Calculated properties

Compound & System & Functional & Remark & Result \\
\hline
amorphous phase of In-Ga-Zn-O with 4:2:3 cation stoichiometry & metal with a share of the trapped electrons at an O vacancy holding one H (charge -1; with two electrons trapped on metals) & HSE06 on r2SCAN geometries & such values missed their lab check, which had only other elements; a learned potential made the glass; most sites may ionize in a larger cell; some sites include a lasting rearrangement of the glass; most sites are probably less stable than at charge +1 & mean absolute nuclear quadrupole coupling constant C_Q of indium-115 across 27 sites where that atom is indium 264 MHz; lower end of the range of ¹¹⁵In C_Q magnitudes at 27 indium sites 131 MHz; unsigned quadrupolar coupling C_Q of the ¹¹⁵In nucleus, greatest value among 27 sites where the species is In 478 MHz; variability (1 SD) in the magnitude of the ¹¹⁵In QCC (C_Q) across 27 In-occupied sites 77 MHz; mean magnitude of the ¹¹⁵In quadrupolar coupling constant C_Q over the 9 sites coordinated by 3 O 290 MHz \\
amorphous In-Ga-Zn oxide (In:Ga:Zn = 2:1:1) & nearest metal to an H on metal at an O vacancy holding one H (charge +1) & HSE06 on r2SCAN geometries & such values missed their lab check, which had only other elements; a learned potential made the glass; some sites include a lasting rearrangement of the glass & mean absolute nuclear quadrupole coupling constant C_Q of indium-115 across 9 sites where that atom is indium 259 MHz; lower end of the range of ¹¹⁵In C_Q magnitudes at 9 indium sites 117 MHz; unsigned quadrupolar coupling C_Q of the ¹¹⁵In nucleus, greatest value among 9 sites where the species is In 425 MHz; variability (1 SD) in the magnitude of the ¹¹⁵In QCC (C_Q) across 9 In-occupied sites 118 MHz; size of the quadrupole coupling C_Q of ¹¹⁵In, mean over the 6 sites where it's bonded to 4 O and 1 H 293 MHz; size of the quadrupole coupling C_Q of ¹¹⁵In, mean over the 3 sites where it's bonded to 5 O and 1 H 190 MHz \\
amorphous In-Ga oxide (In:Ga = 3:1) & metal atom (of those within 4 Å) whose 1s level changes most at interstitial H (charge +1) & HSE06 on r2SCAN geometries & such values missed their lab check, which had only other elements; a learned potential made the glass; some sites include a lasting rearrangement of the glass & mean absolute nuclear quadrupole coupling constant C_Q of indium-115 across 25 sites where that atom is indium 190 MHz; lower end of the range of ¹¹⁵In C_Q magnitudes at 25 indium sites 60 MHz; unsigned quadrupolar coupling C_Q of the ¹¹⁵In nucleus, greatest value among 25 sites where the species is In 348 MHz; variability (1 SD) in the magnitude of the ¹¹⁵In QCC (C_Q) across 25 In-occupied sites 67 MHz; mean magnitude of the ¹¹⁵In quadrupolar coupling constant C_Q over the 8 sites coordinated by 5 O 180 MHz; mean magnitude of the ¹¹⁵In quadrupolar coupling constant C_Q over the 15 sites coordinated by 6 O 196 MHz \\
amorphous In-Zn oxide (In:Zn = 1:1) & metal with a share of the trapped electrons at an O vacancy (charge 0) & r2SCAN meta-GGA & such values missed their lab check, which had only other elements; a learned potential made the glass; some sites may ionize in a larger cell; some sites aren't minima in HSE06; some sites include a lasting rearrangement of the glass & mean magnitude of the ¹¹⁵In quadrupolar coupling constant C_Q over the 6 sites coordinated by 5 O 175 MHz \\